formula & case & functional & remark & result \\
\hline
Si0.5Ge0.5(100)-(2×1), with one F on each dimer atom & etch step (*Si)2(*SiF)GeF + F(g) → (*Si)(*SiF)GeF2 + *Si• (F• breaking the Ge-Si back bond, from the Ge side), at a site where one Ge atom starts bonded to F at 1.74, Si at 2.40, Si at 2.41, Si at 2.46 Å, 1.22 nm² cell & r²SCAN+rVV10 & this method missed its lab check on barriers; no saddle was found; one random arrangement of the alloy; semilocal DFT tends to lower or remove radicals' barriers & activation barrier (from the start of the path) 0.00 eV \\
a-SiO2 in the dried state (surface concentration of free OH: 1.4/nm²) with Si sites that are strained and exposed & reaction GeCl4 → GeCl3* + Cl*, 1.45 nm² cell & optB88-vdW//r²SCAN+rVV10 & r2SCAN+rVV10 missed its lab check on barriers; one patch of a glass that a learned potential made; the slab has a lower form & activation barrier (from the adsorbed state) 0.61 eV; transition-state energy (relative to the separated reactants) -0.14 eV \\
silicon (100)-(2×1) with a single hydrogen on each dimer atom & etch step (*Si)SiH3 + *Si-H → *Si-*Si + SiH4(g), where the two that stay were already bonded before the step (SiH4 leaving, with a neighbour's H; once the site has reacted with 2 H2), 1.18 nm² cell & rev-vdW-DF2//r²SCAN+rVV10 & r2SCAN+rVV10 missed its lab check on barriers; a lower path may exist & activation barrier 1.89 eV; reverse barrier (from the adsorbed products) 0.35 eV \\
amorphous Si3N4 with 4.3×10¹⁴ cm⁻² NH2 and 4.3×10¹⁴ cm⁻² NH & reaction N-H* + Mo(NtBu)2(NMe2)2 → N-Mo(NtBu)(NHtBu)(NMe2)2* (Mo(NtBu)2(NMe2)2 = bis(tert-butylimido)bis(dimethylamido)molybdenum), 2.33 nm² cell & r²SCAN+rVV10 & this method missed its lab check on barriers; a lower path may exist; its edge-sharing tetrahedra may be unusually reactive; one patch of a glass that a learned potential made; the slab has a lower form & activation barrier (from the adsorbed state) 1.47 eV; transition-state energy (relative to the separated reactants) 0.36 eV \\